Computed values

perovskite PbTiO3, (001) film at 0% biaxial strain, space group Amm2, pseudocubic axes a ≤ b
functional: PBEsol on r2SCAN+rVV10 geometries
remark: this method missed its lab check
optical permittivity along a: 7.43
optical permittivity along b: 7.43
optical permittivity along c: 7.73